Computed values

PBE0@PBE gives TaNbS5 [Pmm2] a calculated band gap of 2.2 eV.